DFT results

the gas-phase dissociative electron attachment e⁻ + SnMe(vinyl) → SnMe + C2H3⁻ by ωB97M-V//ωB97X-D3(BJ) (remark: not checked against measurements) => thermochemical threshold at 0 K 2.08 eV
gas-phase dissociative ionization e⁻ + SiH2(SiMe3) → SiH(SiMe3) + H⁺ + 2 e⁻ by CCSD(T)//ωB97X-D3(BJ) (remark: not checked against measurements) => thermochemical threshold at 0 K 16.71 eV
the gas-phase dissociative ionization e⁻ + HfCl3I → HfCl2I + Cl⁺ + 2 e⁻ by ωB97M-V//ωB97X-D3(BJ) (remark: not checked against measurements) => thermochemical threshold at 0 K 18.20 eV
the gas-phase dissociative ionization e⁻ + RhCp(C2Me2) → Rh(C2Me2) + Cp⁺ + 2 e⁻, C2Me2: 2-butyne by r2SCAN-D4//ωB97X-D3(BJ) (remark: not checked against measurements) => thermochemical threshold at 0 K 12.02 eV
gas-phase DEA reaction WHF2 + e⁻ → WHF⁻ + F by PBE0-D3(BJ)//ωB97X-D3(BJ) (remark: not checked against measurements; a ground state's spin is unsure) => thermochemical threshold at 0 K 4.75 eV
gas-phase ion-pair formation e⁻ + ZrF4(SMe2) → ZrF3(SMe2)⁺ + F⁻ + e⁻ by ωB97M-V//ωB97X-D3(BJ) (remark: not checked against measurements) => thermochemical threshold at 0 K 9.24 eV
the gas-phase dissociative ionization e⁻ + SbO2(OH) → SbO2⁺ + OH + 2 e⁻ by ωB97M-V//ωB97X-D3(BJ) (remark: not checked against measurements; unsure, as CCSD(T) disagrees; a ground state's spin is unsure) => thermochemical threshold at 0 K 12.74 eV
gas-phase dissociative ionization e⁻ + SiMe3I → SiMe3 + I⁺ + 2 e⁻ by CCSD(T)//ωB97X-D3(BJ) (remark: not checked against measurements) => thermochemical threshold at 0 K 13.73 eV
the gas-phase dissociative electron attachment e⁻ + C2H6 → C2H5⁻ + H, parent molecule: ethane by CCSD(T)//ωB97X-D3(BJ) (remark: not checked against measurements) => thermochemical threshold at 0 K 4.50 eV
the gas-phase ion-pair formation e⁻ + AlMe3 → AlMe2⁺ + CH3⁻ + e⁻ by B2GP-PLYP-D3(BJ)//ωB97X-D3(BJ) (remark: not checked against measurements) => thermochemical threshold at 0 K 9.60 eV
GaF2 + Br⁻ channel of DEA to gaseous GaF2Br by B2GP-PLYP-D3(BJ)//ωB97X-D3(BJ) (remark: not checked against measurements) => thermochemical threshold at 0 K 0.32 eV
the gas-phase dissociative electron attachment e⁻ + GeH2(vinyl) → GeH(vinyl)⁻ + H by PBE0-D3(BJ)//ωB97X-D3(BJ) (remark: not checked against measurements) => thermochemical threshold at 0 K 1.27 eV